Formula, System, Method, Remark, Result
"bare silicon (001) wafer surface, 2×1 reconstructed", "reaction SiH2Cl2(g) → SiHCl2* + H* (dissociative adsorption; SiHCl2 goes to the Ge atom and H to the Si atom) at the two atoms of one dimer (bare Si and bare Ge), surface cell area 2.36 nm²", RPBE//r²SCAN+rVV10, r2SCAN+rVV10 missed its lab check on barriers, activation barrier relative to the adsorbed state 0.37 eV; energy of the transition state above the separated reactants 0.52 eV; activation energy for the back reaction 1.77 eV; overall energy barrier (largest rise from any state to a later one) 0.52 eV
clean Cu(111) surface, "reaction HfCp(NMe2)3 → Hf(C5H5)(NMe2)2* + NMe2* (HfCp(NMe2)3 = (cyclopentadienyl)tris(dimethylamido)hafnium) at a full inhibitor layer of CF3COOH (bound by CF3COOH → C2O2F3* + ½ H2; 6.1 per nm²), 1.48 nm² surface unit cell", optB88-vdW//r²SCAN+rVV10, "not checked against measurements; a lower path may exist; from a constrained structure, not a true saddle; the adsorbed precursor is ionized, so this holds only at about one per cell; the inhibitors move aside, over an unknown barrier", activation energy from the adsorbed state 6.10 eV
Si(111) surface with each topmost Si atom bonded to one H atom, "etch step (*Si)SiH(OH)2 + HCl(g) → *SiH + SiHCl(OH)2(g) (HCl breaking the last Si-Si back bond), 1.15 nm² supercell", rev-vdW-DF2//r²SCAN+rVV10, r2SCAN+rVV10 missed its lab check on barriers, activation barrier relative to the adsorbed reactants 1.16 eV; ΔETS vs. isolated reactants 0.88 eV; reverse barrier from the adsorbed products 1.87 eV
monoclinic HfO₂(-111) ALD starting surface with 2.3 terminal hydroxyls and 2.3 bridging hydroxyls (OH) per nm², "reaction (O)2HfCl2* + H2O → (O)2HfCl(OH)* + HCl (co-reactant's ligand exchange; following O-H* + HfCl4 → O-HfCl3* + HCl and then O-H* + O-HfCl3* → (O)2HfCl2* + HCl; the grafted Hf is bonded to two O of the surface), surface cell area 1.31 nm²", rev-vdW-DF2//r²SCAN+rVV10, r2SCAN+rVV10 missed its lab check on barriers; a higher saddle may lie on the way; the products lie above the transition state; the reference surface relaxed to a lower form; the saddle covers only part of the step, "activation barrier relative to the adsorbed state 1.32 eV; energy of the transition state above the separated reactants -0.10 eV; energetic span δE, max(Ej − Ei) with state j after state i, desorption included 1.80 eV"
a-Al₂O₃ (7.2 OH/nm²), "reaction O-H* + Mo(PhEt)2 → O-Mo(PhEt)(PhEt·H)* (Mo(PhEt)2 = bis(ethylbenzene)molybdenum) at a full inhibitor layer of ethanol (bound by EtOH + OH* → C2H5O* + H2O; 5.4 per nm²), less one molecule per cell,, 1.11 nm² surface unit cell", r²SCAN+rVV10, not checked against measurements; a spectator ligand has slipped on or left its metal; an unconfirmed saddle; crowded by its periodic images; one patch of a glass that a learned potential made; the slab has a lower form, activation energy from the adsorbed state 2.62 eV
"AlN(0001), with NH2 on three in four of the top Al atoms and NH3 on the rest", "reaction Ru(acac)2(CO)2 → Ru(acac)2(CO)* + CO (Ru(acac)2(CO)2 = bis(acetylacetonato)dicarbonylruthenium), 1.00 nm² cell", r²SCAN+rVV10, this method missed its lab check on barriers; crowded by its periodic images; the polar slab has an unscreened field, activation energy from the adsorbed state 2.11 eV
(0001) facet of LaF₃, "ligand transfer F* + TiCl4 → Cl* + TiFCl3, which hands Cl to a top La atom (originally bonded to 9 F), surface unit cell of 1.33 nm²", r²SCAN+rVV10, this method missed its lab check on barriers; a higher saddle may lie on the way; other bonds change too; the saddle may be that of another motion, "activation barrier relative to the adsorbed state 0.43 eV; ΔETS (relative to the separated reactants) -0.89 eV; reverse barrier from the adsorbed products 0.78 eV; highest overall barrier between any state and a later state, with the desorption step counted 1.30 eV"
Co(0001) clean surface, "reaction MoO2Cl2 → MoO2Cl* + Cl* (dissociative adsorption), surface cell area 0.84 nm²", r²SCAN+rVV10, this method missed its lab check on barriers; no saddle was found; the barrier from the intact adsorbed state is unknown, Ea (relative to the path's starting point) 0.00 eV
clean Mo(110) surface, "reaction FC6H4NH2 → C6H5FN* + H* (by C-H scission), 1.12 nm² surface unit cell", rev-vdW-DF2//r²SCAN+rVV10, r2SCAN+rVV10 missed its lab check on barriers, activation energy from the adsorbed state 0.86 eV; saddle-point energy relative to the isolated reactants -2.12 eV
α-cristobalite SiO₂(101) surface with 4.9 single silanols/nm², "etch step (*O)3Ge(OH) + HCl(g) → (*O)3GeCl + H2O(g) (HCl replacing OH; Ge in place of the reacting Si atom), 1.63 nm² supercell", r²SCAN+rVV10, this method missed its lab check on barriers, activation barrier relative to the adsorbed reactants 0.49 eV; ΔETS vs. isolated reactants 0.09 eV; reverse barrier from the adsorbed products 0.59 eV
amorphous Si3N4 with 4.3 NH2 and 4.3 NH per nm², "reaction [C2H3O2]* + Mo(C6H6)2 → [C2H3O2]Mo(C6H6)* + C6H6 at a full inhibitor layer of acetic acid (bound by AcOH + NH2* → C2H3O2* + NH3; 4.3 per nm²), 1.16 nm² cell", optB88-vdW//r²SCAN+rVV10, "not checked against measurements; from a constrained structure, not a true saddle; its edge-sharing tetrahedra may be unusually reactive; one patch of a glass that a learned potential made; the slab has a lower form; the true top may be higher", activation energy from the adsorbed state 0.82 eV
hydroxylated anatase TiO₂(001) with 4.7 terminal OH/nm², "reaction O-H* + O-Ti(OiPr)3* → (O)2Ti(OiPr)2* + iPrOH (later ligand exchange; following O-H* + Ti(OiPr)4 → O-Ti(OiPr)3* + iPrOH; the grafted Ti is bonded to one O and one OH of the surface), surface cell area 1.28 nm²", ωB97M-V//r²SCAN+rVV10, r2SCAN+rVV10 missed its lab check on barriers, "barrier height 0.20 eV; reverse barrier from the adsorbed products 0.10 eV; energetic span δE, max(Ej − Ei) with state j after state i, desorption included 1.49 eV"
otherwise clean Ge(001)-2×1, "reaction Br* + H* → HBr(g) (recombinative desorption) at the two atoms of one dimer (Ge-Br and Ge-H), 2.56 nm² cell", rev-vdW-DF2//r²SCAN+rVV10, r2SCAN+rVV10 missed its lab check on barriers; no saddle was found, barrier height 1.74 eV
amorphous WO3 with 4.1 OH per nm² (a model of tungsten's native oxide), "reaction O-H* + Ru(EtCp)2 → O-Ru(EtCp)* + EtCpH (Ru(EtCp)2 = bis(ethylcyclopentadienyl)ruthenium) at a full inhibitor layer of acetic acid (bound by AcOH + OH* → C2H3O2* + H2O; 3.4 per nm²), less one molecule per cell,, 1.46 nm² cell", rev-vdW-DF2//r²SCAN+rVV10, "not checked against measurements; from a constrained structure, not a true saddle; its electronic state is in doubt; one patch of a glass that a learned potential made", activation energy from the adsorbed state 1.46 eV
hydroxylated monoclinic ZrO₂ (-111) surface with a bridging OH density of 4.5 nm⁻², "reaction RuCpEt(CO)2 → Ru(C5H5)(CO)2* + Et* (RuCpEt(CO)2 = dicarbonyl(cyclopentadienyl)(ethyl)ruthenium), 1.33 nm² surface unit cell", optB88-vdW//r²SCAN+rVV10, r2SCAN+rVV10 missed its lab check on barriers; a higher saddle may lie on the way; a lower path may exist; the saddle covers only part of the step, activation energy from the adsorbed state 1.91 eV; saddle-point energy relative to the isolated reactants 0.96 eV
otherwise H-covered 4H-SiC(0001), "reaction BH2* → BH* + H* (decomposition of an adsorbed fragment; the group's H moves to a surface Si atom that is two bonds from its site) at two neighbouring top atoms (Si-BH2 and bare Si), surface cell area 0.98 nm²", rev-vdW-DF2//r²SCAN+rVV10, r2SCAN+rVV10 missed its lab check on barriers, barrier height 0.66 eV; activation energy for the back reaction 0.13 eV